Calculations on HfSnO4 (P2_1/m) (60% unlike-species pairs, P21/m ordering) with PBE0@PBE yield a calculated bandgap of 5.45 eV.
With PET-MAD-S 1.6 (machine-learned potential), we obtain for TiPtSe4 (P2/m) (remark: doubtful: it includes the strain energy of another functional's geometry) an E_form of -0.77 eV per atom.